Computed values

bare W(110), tetrakis(dimethylamido)hafnium adsorbed on a full inhibitor layer of iodoethane (bound by EtI → C2H4* + I* + ½ H2; 2.7 per nm²), 1.48 nm² cell by r2SCAN+rVV10 → closest Hf···H contact, Hf of the molecule to H of an inhibitor 3.20 Å, h(Hf) of the precursor above the uppermost heavy atom of the unperturbed layer 3.4 Å, Bader net charge of the adsorbate -0.01 e